Computed values

Formula  Space group  Method  Result
VTiSr<sub>3</sub>O<sub>7</sub>  I4mm  r2SCAN meta-GGA  Neel temperature 103 K; mean field temperature 240 K; Curie Weiss temperature -234 K; magnon bandwidth 144 meV; fastest magnon speed 61 km/s; slowest magnon speed 0.00 km/s
CoMn<sub>3</sub>B<sub>4</sub>  Pm  r2SCAN meta-GGA  states at the Fermi level per eV per atom of its element (Mn 3d) 0.51; states at the Fermi level per eV per atom of its element (Co 3d) 0.62; states at the Fermi level per eV per atom of its element (B 2p) 0.073